Computed values

rutile (TiO2), F atom occupying an O lattice site (FO), charge 0, spin 1/2, about Cs symmetry, nucleus: Ti with 5 O at 1.98 to 2.04 Å and 1 F at 2.08 Å, with the most spin by PBEsol on HSE06 geometries (remark: hardly checked against measurements for such a metal; much of the isotropic part may be the PAW potential's error; the orbital term is left out, and may be large) => A_iso(⁴⁷Ti) 15.5 MHz